First-principles data

formula  symmetry  case  method  remark  result
rutile titanium(IV) oxide  P4₂/mnm  Ir_{Ti}, charge +2, spin 3/2, about D2h symmetry, nucleus: Ti with 6 O at 1.86 to 2.06 Å, 3.06 Å from the atom with the most spin, mean of 2 alike  DD-PBE0 on HSE06 geometries  -  Voronoi spin population of the atom 0.003 electrons
antiferrodistortive strontium titanium trioxide  -  Ir_{Ti}, spin-polarized, total moment 2 μB at charge state +1 and 1 μB at charge state 0  HISS  depends on the cell's size; may include a distortion of the host itself; such values missed their lab check  lattice relaxation energy in charge state +1, starting from the relaxed structure of charge state 0 0.97 eV; Huang–Rhys factor for lattice relaxation after the charge-state change 0 → +1, evaluated in charge state +1 18; effective vibrational energy ħΩ of the charge +1 state along the +1/0 configuration coordinate 45 meV; lattice relaxation energy in charge state 0, starting from the relaxed structure of charge state +1 0.99 eV; Huang–Rhys factor for lattice relaxation after the charge-state change +1 → 0, evaluated in charge state 0 18; effective vibrational energy ħΩ of the charge 0 state along the +1/0 configuration coordinate 46 meV
reaction Mo((CH3)3CN)2(N(CH3)2)2* → Mo((CH3)3CN)2(CH3NCH2)(N(CH3)2)* + H* on Mo/Si-terminated tetragonal MoSi2(110)  -  -  optB88-vdW//rev-vdW-DF2  the same calculation in rev-vdW-DF2 missed its lab check  transition-state energy relative to the adsorbed reactant 0.38 eV; apparent activation barrier, referenced to the gas-phase reactant -2.90 eV
Al(iPr-amd)(CH₃)* -> Al(CH₃)* + iPr-amd* on the Al-terminated (100) surface of NiAl  -  iPr-amd: N,N'-diisopropylacetamidinate  r2SCAN+rVV10//rev-vdW-DF2  this method puts whole depositions too far uphill  reaction energy with each species adsorbed separately -0.42 eV
α-cristobalite SiO2(101) with 4.9 single silanols per nm²  -  etch step (*NH)3SiF + HF(g) + HF(g) → (*NH)2SiF2 + *NH2 + HF(g) (HF breaking the Si-N back bond, with a second HF as the proton's relay; NH in place of three of the site's O neighbours), 1.63 nm² cell  r2SCAN+rVV10  this method missed its lab check on barriers; a better way to the gas may need less; a higher saddle may lie on the way; the saddle covers only a later part of the step  E_a,overall (largest rise from any state to a later one, incl. desorption) 0.67 eV
amorphous In2O3  -  In atom (bonded to 6 O at 2.11 to 2.39 Å), defect-free, quenched sample 5  LAK on r2SCAN geometries  such values missed their lab check, which had only other elements; a learned potential made the glass  ¹¹⁵In quadrupolar coupling constant C_Q -111 MHz
the aqueous equilibrium [Cu(C3H4N2)2]⁺ + C3H4N2 ⇌ [Cu(C3H4N2)3]⁺  -  ligand, in any protonation state: imidazole  r2SCAN-D4/SMD//B3LYP-D4 with no outer waters  the same calculation in ωB97M-V/SMD missed its lab check; the method's mean absolute error on like measurements is 10.1 log units  log10 K_assoc at T = 25 °C -1.2
beryllium-doped o-HfO₂ (Pbcn), dopant content 3.12% of cation sites, compensating oxygen-vacancy content 1.56% of oxygen sites  -  ε_xx = ε_yy = -2% referred to the polar phase's (001) plane, this phase's own lowest-energy orientation, one SQS realization, Hf₃₁BeO₆₃  r2SCAN+rVV10  -  average effective coordination number of Be 3.0; average length of bonds to Be 1.567 angstrom; average effective coordination number of Hf 5.7; average length of bonds to Hf 2.072 angstrom; average effective coordination number of O 2.8; average length of bonds to O 2.049 angstrom
H/Si(100)-(2×1) (two H per dimer, one on each atom)  -  one impact of a neutral 25 eV Kr atom, θ = 0°, impact point 0.1 Å from the uppermost Si atom, impact parameter 0.58 Å to an H at +1.4 Å and 0.10 Å to an Si at 0 Å relative to the top, T_s = 0 K  r2SCAN molecular dynamics  not checked against measurements; one trajectory, not a mean  kinetic energy of the scattered Kr 2.87 eV; Kr energy retention on reflection 11.5 %; angle between the outgoing direction of the reflected Kr and the surface normal 15 degrees; angular deflection of the scattered krypton from its initial direction 165 degrees
chlorine as an impurity at the asymmetrical 52.2° (3 4̄ 0)//(2 1̄1 10) boundary (Σ = 75) in RuAl with the CsCl structure  -  lowest-energy configuration found, 3.0 solute atoms/nm²  r2SCAN meta-GGA  not checked against measurements; the solute changed the boundary's structure; counted from an added atom in the bulk, though it's lower there on a host's site; a lower structure may exist  segregation energy from an interstitial site in bulk RuAl (negative if bound) (mean per solute atom) -4.64 eV
P-4m2 GaAlAs₂ doped with 1.4×10²¹ cm⁻³ O (6.25% of the As sites)  -  ordered alloy, periodic array of neutral dopants, at the undoped r2SCAN lattice, site symmetry mm2, no spin-orbit coupling  HSE06 on r2SCAN geometries  not checked against measurements; another form is close in energy, and other methods may prefer it  calculated mean in-gap impurity-band position ⟨E_IB⟩ − E_VBM (majority spin) 1.07 eV; calculated onset of the in-gap majority-spin impurity band (VBM set to zero) 0.61 eV; calculated energy above E_v of the top of the majority-spin impurity band in the band gap 1.17 eV; occupied fraction of the impurity-derived majority-spin gap states 100 %; O-projected weight of the in-gap impurity band (majority spin) 8 %; degree of localisation of the majority-spin in-gap impurity band on the atoms neighbouring O 43 %
bilayer of GaSe-type Ga2SSe (S-Ga-Ga-Se from the bottom) on GaS with its upper layer shifted 5/6 of the cell's long diagonal from AbbA AccA stacking  -  sites lettered from the bottom, anions in capitals, strained to a common lattice, AbbA BaaB is at 1/3  r2SCAN+rVV10  not checked against measurements  energy relative to AbbA BaaB stacking 42.71 meV per unit cell; spacing of the atomic planes bounding the van der Waals gap 3.548 angstrom; potential step (top vacuum minus bottom vacuum) 214.6 mV
Aurivillius-phase SrBi2Ta2O9  Cmc21  interstitial Au  HSE06 hybrid DFT  a lower state may be missing; spin-orbit coupling matters here, and is left out; less sure for a partly filled d or f shell; the host's gap is unsure; this method missed its lab check  charge-state transition level (3+/+) referenced to the VBM 1.63 eV; charge-state transition level (3+/+) under the CBM 2.12 eV
amorphous indium-zinc oxide (2:1 In:Zn)  -  Zn atom (bonded to 3 O at 1.89 to 1.94 Å), defect-free, melt-quenched sample 3  r2SCAN with semicore states  such values missed their lab check; a learned potential made the glass  C_Q (e²qQ/h) of ⁶⁷Zn 53.1 MHz
corundum (aluminum(III) oxide)  -  C_{O}-Ca_{Al} pair, charge 0, spin 1/2, about C1 symmetry, nucleus: Ca with 5 O at 2.10 to 2.48 Å and 1 C at 2.31 Å, part of the defect, 2.31 Å from the atom with the most spin  HSE06 hybrid DFT  this charge is never the stable one; the isotropic part lacks core polarization  isotropic hyperfine coupling constant a_iso of ⁴³Ca 2.75 MHz; anisotropic ⁴³Ca hyperfine constant b (A∥ = a + 2b) -0.87 MHz
the reaction Ta((CH3)3CN)(N(CH3)2)2(NH2)* → Ta((CH3)3CN)(N(CH3)2)(NH2)* + N(CH3)2* on N-terminated ε-TaN(10-11)  -  -  r2SCAN+rVV10//rev-vdW-DF2  this method puts whole depositions too far uphill  reaction energy with each species adsorbed separately -0.95 eV
tetragonal HfSiO₄ (hafnium(IV) silicate)  I4₁/amd  N_{O}-N_{O} pair, charge +1, spin 1/2, about C1 symmetry, nucleus: O with 1 Si at 1.61 Å and 2 Hf at 2.13 to 2.30 Å, 2.83 Å from the atom with the most spin  HSE06 hybrid DFT  a lower, rearranged state exists  ¹⁷O HFC principal value A_ii (lowest in magnitude) -0.48 MHz; ¹⁷O HFC principal value A_ii (second largest in magnitude) -0.59 MHz; ¹⁷O A-tensor eigenvalue of largest magnitude -8.63 MHz; core correction A_1c to the ¹⁷O Fermi-contact hyperfine coupling 2.02 MHz
amorphous indium-gallium oxide (1:1 In:Ga)  -  O atom (bonded to 1 In and 2 Ga; 2.73 Å from the defect) at interstitial H (charge -1; as a hydroxyl; nearest metals In at 2.4 Å, Ga at 2.4 Å, Ga at 2.5 Å, Ga at 2.8 Å and Ga at 3.1 Å)  r2SCAN meta-GGA  not checked against measurements; a learned potential made the glass; it may ionize in a larger cell; metals trap two of the electrons, and in HSE06 such forms are almost never as stable as charge +1; without the cell's charged background, about 0.2 eV higher per unit of positive charge; with the core hole its sign may differ  initial-state O 1s core-level binding energy shift relative to the O average in the defect-free film 0.74 eV; initial-state O 1s core-level binding energy shift relative to the same atom in the defect-free structure 0.30 eV
zinc blende gallium(III) antimonide  -  Si_{Sb}-V_{Sb} pair, charge 0, atom: Ga with 1 Si at 2.39 Å and 2 Sb at 2.64 Å, 2.4 Å from the defect  r2SCAN ΔSCF  such values missed their lab check, which had only other elements; one k-point can split like atoms by about 0.3 eV; less sure, as charge may have moved towards the hole  ΔBE(Ga 2p) vs. defect-free bulk 0.23 eV; screening contribution to the Ga 2p binding-energy shift with respect to the pristine crystal -0.03 eV
Zr-doped layered hexagonal Al₀.₇₅Sc₀.₂₅N with charge-compensating cation vacancies (Zr on 6.25%, vacancies on 2.08% of cation sites), layers held flat  -  Al₃₂Sc₁₂Zr₃N₄₈ SQS supercell, one configuration, coherent with wurtzite (0001) at -3% biaxial strain  GGA-PBEsol  not checked against measurements  energy relative to the wz film 343.6 meV per formula unit
a-InGaZnO₄ (cooling rate 3 K/ps)  -  O atom (neighbours Zn at 1.89 Å (which has 5 O), Zn at 1.94 Å (4 O), Zn at 1.99 Å (5 O), Zn at 2.10 Å (5 O)), sample 5, generated by quenching, no defect introduced, smeared by 1 eV, energy axis anchored to the peak position measured for ZnO  r2SCAN with a full core hole  not checked against measurements; a learned potential made the glass  O K-edge σ_abs at peak 1 of 2 1.28 Mb; σ_abs at O K-edge peak 2 of 2 0.65 Mb
cubic C (carbon)  Fd3̄m  N_{C}-Sn_{C} pair, q = 0, point group Cs  r2SCAN meta-GGA  -  average N–C bond length over 2 bonds to the defect N 1.405 angstrom; net spin magnetic moment 1 μB
monoclinic ZrO2  P21/c  Te on O's site, charge -1, spin 1/2, on the O site with 3 Zr at a mean 2.09 Å, about C1 symmetry, nucleus: Zr with 7 O at 2.04 to 2.30 Å, 3.07 Å from the atom with the most spin  HSE06 hybrid DFT  -  Voronoi spin population of the atom 0.173 electrons; site-projected net spin of s character (PAW sphere) 0.009 electrons; PAW-sphere p spin population of the atom 0.001 electrons; d-orbital spin population in the atom's PAW sphere 0.121 electrons; f-electron spin density integrated over the atomic PAW sphere 0.001 electrons
orthorhombic Ta₃N₅ (tritantalum pentanitride)  Cmcm  K_{Ta}, 8f position, CN = 6 (N), average neighbour distance 2.09 Å  HSE06 hybrid DFT  -  shortest K–N bond length, q = -4 2.25 angstrom; K dopant offset from the lattice site at q = -4 0.26 angstrom